DFT results

RPBE run on LaPt3Au2 (space group R3m), slab: large (remark: relaxed again to a volume 10% larger than its try's) finished: energy of oxygen adsorption with the revised Perdew–Burke–Ernzerhof (RPBE) functional = 0.81 eV